1. BaPb$_3$Te$_4$ [Cmmm]: DFT-LDA (remark: doubtful: it includes the strain energy of another functional's geometry) E$_f$ -0.7 eV/atom
2. LaYPtZn [Amm2]: PET-MAD-S 1.6 (machine-learned potential) E$_f$ -0.8 eV/atom
3. CoIrGe$_2$Si$_2$ [R$\bar{3}$m]: DFT-LDA (remark: doubtful: it includes the strain energy of another functional's geometry) E$_f$ -0.3 eV/atom
4. Ga$_2$AlAsSe$_2$S [Cm]: hybrid DFT (HSE06) E$_f$ -0.7 eV/atom
5. Ga2InAsS3 [Cm]: DFT (PBEsol) E$_f$ -0.5 eV/atom
6. ordered GaTe$_{0.5}$Se$_{0.5}$ [R3m]: DFT-LDA E$_f$ -0.4 eV/atom
7. NaLiGa2Se4 [I-4]: DFT-LDA E$_f$ -0.8 eV/atom
8. MgSn$_2$ [P$\bar{6}$2m]: hybrid DFT (HSE06) (remark: doubtful: it includes the strain energy of another functional's geometry) E$_f$ 0.1 eV/atom